DFT results

r2SCAN on HSE06 geometries predicts that In on Ga's site next to a vacancy of Ga in wurtzite GaN in P63mc (charge -1, spin 1, about Cs symmetry, nucleus: Ga with 4 N at 1.92 to 1.95 Å, 1.92 Å from the atom with the most spin, mean of 2 alike) has a ⁶⁹Ga nuclear quadrupole coupling eQV_zz/h of 11.5 MHz and a ∫(ρ↑ − ρ↓) dV over the atom's Voronoi cell of -0.007 electrons.
HSE predicts that a N substitutional on O complexed with a S substitutional on O (N_O–S_O) in monoclinic Ga2O3 (charge 0, spin 1/2, on the O site with 3 Ga at a mean 1.91 Å and the O site with 3 Ga at a mean 1.87 Å, about C1 symmetry, nucleus: Ga with 1 N at 1.94 Å and 5 O at 1.95 to 2.14 Å, 1.94 Å from the atom with the most spin) (remark: this charge is never the stable one) has a ⁶⁹Ga nuclear quadrupole coupling eQV_zz/h of -27.5 MHz, an electric field gradient asymmetry parameter of 0.71, a ∫(ρ↑ − ρ↓) dV over the atom's Voronoi cell of -0.004 electrons, a spin-up minus spin-down s occupation in the atom's PAW sphere of -0.006 electrons, an integrated p spin density inside the atomic PAW sphere of -0.008 electrons and an atomic d spin population ρ_d (PAW sphere) of 0.004 electrons.